Computed values

Crystal	Case	Method	Remark	Result
ZnTe (F-43m) at 6.25% Sb occupancy of the Te site (1.1×10²¹ Sb atoms per cm³)	periodic dopant array, charge state q = 0, cell fixed to the undoped r2SCAN+rVV10 lattice, no SOC	r2SCAN	not checked against measurements; the mass is rough, as the band is strongly mixed	band velocity at the Fermi surface normalized to the undoped band's (corrected for the dopant array's band folding) 1.03
Cl-substituted ZnTe (F-43m, 3.12% Cl occupancy on the Te site, 5.6×10²⁰ cm⁻³)	periodic dopant array, charge state q = 0, cell fixed to the undoped r2SCAN+rVV10 lattice, no SOC	LAK on r2SCAN geometries	not checked against measurements; its carriers are neither clearly free nor bound	relative conduction band velocity at E$_{F}$ assuming one electron per dopant (doped over undoped, with the dopant-array band-folding correction) 0.97; unfolded conduction-band spectral weight at the Fermi level expected for one electron per dopant 92 %; Cl contribution to the conduction band at the energy reached by filling it with one electron per dopant 3.2 %; wavefunction weight of the undoped conduction band on the replaced atom, at the nominal Fermi level for one electron per impurity atom 1.4 %
Si-substituted InSb (F-43m, 6.25% Si occupancy on the Sb site, 9.0×10²⁰ cm⁻³)	periodic dopant array, charge state q = 0, cell fixed to the undoped r2SCAN+rVV10 lattice, no SOC	LAK on r2SCAN geometries	not checked against measurements	band velocity at the Fermi surface normalized to the undoped band's (corrected for the dopant array's band folding) 0.99; Bloch character of the unfolded band at the Fermi energy 98 %; contribution of silicon orbitals to the band on the Fermi surface (FS) 3.4 %; site-projected band weight at the Fermi surface (replaced atom, before doping) 4.9 %
W-doped Zn$_{2}$SnO$_{4}$ (P$_{4122}$), 12.5% W_Zn, 3.1×10²¹ cm⁻³	periodically repeated neutral dopants, site with 6 O neighbors and point symmetry 2, r2SCAN lattice constants of the pristine host, no SOC	HSE06 on r2SCAN geometries	not checked against measurements	band velocity at the Fermi surface normalized to the undoped band's (corrected for the dopant array's band folding) 0.97; Bloch character of the unfolded band at the Fermi energy 96 %; contribution of tungsten orbitals to the band on the Fermi surface (FS) 2.1 %; site-projected band weight at the Fermi surface (replaced atom, before doping) 1.8 %
MgZnO2 (Pmc21) with Ge on 6.25% of the Mg sites (1.3×10²¹ cm⁻³)	ordered alloy, periodic array of neutral dopants, at the undoped r2SCAN lattice, no spin-orbit coupling	LAK on r2SCAN geometries	not checked against measurements	relative conduction band velocity at E$_{F}$ assuming one electron per dopant (doped over undoped, with the dopant-array band-folding correction) 0.88; unfolded conduction-band spectral weight at the Fermi level expected for one electron per dopant 80 %; Ge contribution to the conduction band at the energy reached by filling it with one electron per dopant 4.3 %; wavefunction weight of the undoped conduction band on the replaced atom, at the nominal Fermi level for one electron per impurity atom 0.6 %
Zn$_{2}$SnO$_{4}$ (P$_{4122}$) containing 7.7×10²⁰ cm⁻³ substitutional Si on Sn sites (6.25% site fraction)	periodically repeated neutral dopants, lattice constants fixed at the undoped r2SCAN values, no SOC	r2SCAN	not checked against measurements	relative conduction band velocity at E$_{F}$ assuming one electron per dopant (doped over undoped, with the dopant-array band-folding correction) 0.99; unfolded conduction-band spectral weight at the Fermi level expected for one electron per dopant 99 %; Si contribution to the conduction band at the energy reached by filling it with one electron per dopant 0.4 %; wavefunction weight of the undoped conduction band on the replaced atom, at the nominal Fermi level for one electron per impurity atom 1.3 %
Ia-3 phase of In$_{2}$O$_{3}$ with cerium incorporated at 3.12% of its indium sites (9.5×10²⁰ dopants per cm³)	periodically repeated neutral dopants, site with 6 O neighbors and point symmetry 2, r2SCAN lattice constants of the pristine host, no SOC	r2SCAN	not checked against measurements; another form is close in energy, and other methods may prefer it; the mass is rough, as the band is strongly mixed; dopant states pin the Fermi level, so the carrier count is an estimate	band velocity relative to the undoped band's (corrected for the array's band folding, conduction band, at the level that 0.5 electrons per dopant would reach) 0.86
SiC (polytype 3C, space group F-43m, dopant V, Si-site dopant occupancy 3.12%, concentration 1.5×10²¹ cm⁻³)	periodic dopant array, charge state q = 0, cell fixed to the undoped r2SCAN lattice, local symmetry -42m, no SOC	LAK on r2SCAN geometries	not checked against measurements; another form is close in energy, and other methods may prefer it	relative conduction band velocity at E$_{F}$ assuming one electron per dopant (doped over undoped, with the dopant-array band-folding correction) 0.75; unfolded conduction-band spectral weight at the Fermi level expected for one electron per dopant 62 %; V contribution to the conduction band at the energy reached by filling it with one electron per dopant 34 %; wavefunction weight of the undoped conduction band on the replaced atom, at the nominal Fermi level for one electron per impurity atom 2.3 %
thallium-doped Si$_{3}$Ge (P-4m2) with [Tl_Si] = 1.5×10²¹ cm⁻³ (4.17% of that sublattice)	ordered (non-random) alloy, ordered array of neutral dopants, site adjacent to 2 Si and 2 Ge atoms, undoped-host r2SCAN cell, site point group C2v, SOC off	HSE06 on r2SCAN geometries	not checked against measurements; another form is close in energy, and other methods may prefer it; the band is ill-defined at some k-points; the mass is rough, as the band is strongly mixed	band velocity at the Fermi surface normalized to the undoped band's (corrected for the dopant array's band folding) 0.98
InGaZnO$_{4}$ in the R3m structure with 11.1% P occupancy of the Ga positions (dopant density 1.4×10²¹ cm⁻³)	crystalline, Ga and Zn in distinct layers, ordered neutral dopants, lattice constants fixed at pristine r2SCAN values, dopant site symmetry m, SOC neglected	TASK on r2SCAN geometries	not checked against measurements; another form is close in energy, and other methods may prefer it	band velocity at the Fermi surface normalized to the undoped band's (corrected for the dopant array's band folding) 1; Bloch character of the unfolded band at the Fermi energy 94 %; contribution of phosphorus orbitals to the band on the Fermi surface (FS) 1.9 %; site-projected band weight at the Fermi surface (replaced atom, before doping) 2.2 %
ZnO:Ge (P63mc, [Ge] = 1.2×10²¹ cm⁻³, 2.78% of Zn sites)	periodic dopant array, charge state q = 0, cell fixed to the undoped r2SCAN lattice, local symmetry 3m, no SOC	HSE06 on r2SCAN geometries	not checked against measurements; another form is close in energy, and other methods may prefer it	band velocity at the Fermi surface normalized to the undoped band's (corrected for the dopant array's band folding) 1.04; Bloch character of the unfolded band at the Fermi energy 91 %; contribution of germanium orbitals to the band on the Fermi surface (FS) 3.8 %; site-projected band weight at the Fermi surface (replaced atom, before doping) 1.2 %
GaAlAs2 (P-4m2) with Si on 12.5% of the Al sites (1.4×10²¹ cm⁻³)	ordered alloy, periodic array of neutral dopants, at the undoped r2SCAN lattice, no spin-orbit coupling	LAK on r2SCAN geometries	not checked against measurements	band velocity at the Fermi surface normalized to the undoped band's (corrected for the dopant array's band folding) 0.98; Bloch character of the unfolded band at the Fermi energy 87 %; contribution of silicon orbitals to the band on the Fermi surface (FS) 6.3 %; site-projected band weight at the Fermi surface (replaced atom, before doping) 1.4 %